DFT results

crystal & functional & result \\
\hline
InSe with a GaSe content of 20% and cadmium doping of 10^17 cm⁻³, for a growth temperature of 500 °C and an anion share of 1 & our DFT code (r2SCAN) & common logarithm of the number of holes per cubic centimeter 16.92; log10 of the compensating charge density in cm⁻³ 12.72; supersaturation Δμ 0.0692 eV \\
GaAs with Be impurities at 10^19.12 cm⁻³, grown at 1000 °C under conditions corresponding to 0.3 on a scale from anion-poor (0) to anion-rich (1) & VASP (PBEsol with hybrid band edges) & common logarithm of the number of holes per cubic centimeter 19.12; log10 of the compensating charge density in cm⁻³ 15.37; base-10 logarithm of the equilibrium solubility in cm⁻³ 20.08; supersaturation Δμ -0.486 eV \\